DFT results

Calculations on orthorhombic ordered SrRu₂Si₀.₅Ge₁.₅ (space group Amm2, #38) with HISS yield a volume of 19 Å³/atom.

With LDA, we obtain for tetragonal ordered LiCl₀.₅I₀.₅ (space group I4̄2d, #122) (biaxially strained by +3% in the (001) plane) an energy relative to the unstrained cell of 1.862 meV/atom and a mean in-plane stress, positive in tension of 0.365 GPa.

Calculations on Sc2InYN4 (space group C2/m) with PET-OMAD-S+D3(BJ) (machine-learned potential) yield a bulk modulus of 191 GPa.

Calculations on trigonal ZrNb₃S₈ (space group P3̄m1, #164) with r²SCAN+D3(BJ) (remark: without LO-TO splitting) yield a highest zone-center phonon of 388 cm-1.

With HSE, we obtain for CdMgS2 (space group R3m) a lowest optical phonon at the zone centre (negative if imaginary) of 39.02 cm⁻¹.

With MACE-MPA-0 (machine-learned potential), we obtain for tetragonal ZrAgSn (space group I4mm, #107) an elastic constant C44 of 36.29 GPa, a Poisson's ratio (Hill average) of 0.386, a longitudinal speed of sound in a polycrystal of 3.602 km/s, a transverse speed of sound in a polycrystal of 1.551 km/s and an elastic Debye temperature of 188.6 K.

Calculations on orthorhombic CaMg₃C₈ (space group Immm, #71) with AM05 (remark: doubtful: it includes the strain energy of another functional's geometry) yield an energy of mixing from MgC2 and CaC2 in the P42/mnm structure of 30.08 meV/atom.

With LDA, we obtain for Cs3AgBr4 (space group Pm-3m) a bulk modulus of 20 GPa.

Calculations on hexagonal KAuBr₂ (space group P6₃/mmc, #194) with AM05 yield a formation energy of -0.9 eV/atom.

With PET-OMat-S+D3(BJ) (machine-learned potential), we obtain for monoclinic Ag₂SrI₄ (space group C2/m, #12) (remark: without LO-TO splitting) a highest zone-center phonon of 135 cm-1.

With TASK, we obtain for tetragonal NaLiRaSnSe₄ (space group I4̄, #82) (uniaxial strain ε = +1.2% along [001]) a calculated band gap of 3.0 eV.

Calculations on TiCuAl4 (space group I4/mmm) with SCAN yield a volume of 18 Å³/atom.